DFT results

Calculations on ordered Ge0.5Si0.5C (P-4m2) (+1.2% equibiaxial strain in (001)) with DFT-HSE06 yield a calculated bandgap of 2.43 eV.

Calculations on In2AlGaP2Sb2 (Pm) with B3LYP yield a calculated bandgap of 0.84 eV.

With HSEsol, we obtain for Rb2NbSeCl5 (I4mm) a calculated bandgap of 2.51 eV.

Calculations on RuAsO4 (I4_1md) with DFT-r2SCAN yield a calculated bandgap of 0.00 eV.

Calculations on LuSeF (P63/mmc) with DD-r2SCANH yield a calculated bandgap of 3.30 eV.

Calculations on AgZnInS3 (Cm) with MS2 yield a calculated bandgap of 0.72 eV.

Calculations on CsCdSbCl6 (P312) with DD-RSH-CAM yield a calculated bandgap of 5.86 eV.

With DFT-HSE06, we obtain for Ca4Mg2BiAsSb2 (Pm) a calculated bandgap of 1.18 eV.

Calculations on PdSi2 (Fm-3m) (in the NiSi2 lattice) with DFT-PBEsol yield a calculated bandgap of 0.00 eV.

Calculations on HfInTe2 (R-3m) with DFT (LDA) yield a calculated bandgap of 0.00 eV.

Calculations on Ca2Ge (dicalcium germanide) (Fm-3m) (-1.5% equibiaxial strain in (001)) with DFT-HSE06 yield a calculated bandgap of 0.94 eV.

Calculations on TiNb3B4 (Cm) with DFT-HSE06 yield a calculated bandgap of 0.00 eV.

Calculations on SrAu2Te2 (I4/mmm) with DFT-HSE06 yield a calculated bandgap of 0.40 eV.

With DFT-PBEsol, we obtain for Ti2As3S (P4mm) a calculated bandgap of 0.00 eV.

Calculations on BeZn2O3 (Imm2) with DD-RSH-CAM yield a calculated bandgap of 5.31 eV.

With DFT-HSE06, we obtain for LiClF2 (R-3m) a calculated bandgap of 3.39 eV.

Calculations on Ca6S5Se (C2/m) (P = 4 GPa) with DFT-HSE06 yield a calculated bandgap of 3.17 eV.

Calculations on ZnMg3S3Se (R3m) (+0.5% biaxial strain in the (11-20) plane) with DFT-r2SCAN yield a calculated bandgap of 2.75 eV.

Calculations on BaYZn4 (C2/m) with r2SCAN+SOC yield a calculated bandgap of 0.00 eV.

Calculations on tetragonal molybdenum digermanide (+1.6% [001] uniaxial strain) with DFT-HSE06 yield a calculated bandgap of 0.00 eV. Experimentally, unstrained MoGe2 (phase not stated) has a band gap of 0 eV (metallic, no gap).

Calculations on Zr2Cu2Ag2InAl (P-4m2) (in the Zr2Pd2Ag2InAl lattice) with DFT (LDA) yield a calculated bandgap of 0.00 eV.

With HISS, we obtain for NaO3 (sodium ozonide) (P2_1) (P = 20 GPa) a calculated bandgap of 0.00 eV.

With DFT-HSE06, we obtain for TaIr2Cu (I4/mmm) (+1.6% equibiaxial strain in (001)) a calculated bandgap of 0.00 eV.

With DFT-HSE06, we obtain for Ag3Al (Imm2) a calculated bandgap of 0.00 eV.

With DFT-HSE06, we obtain for MgV2O6 (C2/m) (remark: doubtful: this method may have relaxed the cell to another structure than the given one) a calculated bandgap of 4.19 eV.

Calculations on CsK2AsO4 (I-42m) (at 2.5 GPa) with TASK yield a calculated bandgap of 6.48 eV.

With DFT-r2SCAN, we obtain for InGaAl2AsPSb2 (P1) a calculated bandgap of 0.64 eV.

With r2SCAN+rVV10, we obtain for CaZrPbO5 (P-1) (+2.4% uniaxial deformation along [100], cell otherwise fixed) a calculated bandgap of 1.86 eV.

Calculations on C2Si3 (Cm) with AM05 yield a calculated bandgap of 0.00 eV.

With DFT-HSE06, we obtain for BaAsSi (P-6m2) a calculated bandgap of 0.00 eV.

Calculations on In2Al2PSbAs2 (Pm) with HSE03+SOC yield a calculated bandgap of 0.99 eV.

Calculations on NaY2AgSe4 (P2/m) (-3% uniaxial strain along [010], other dimensions held) with HLE17 yield a calculated bandgap of 2.09 eV.